{"formula": "gaseous Mo(CO)5(SMe2)⁻", "case": "doublet, in loosely held pieces, anion of: pentacarbonyl(dimethyl sulfide)molybdenum", "xc": "ωB97X-D3(BJ)", "minimum Mo-C distance [Å]": 1.938, "distance between the molybdenum and sulfur atoms [Å]": 5.183}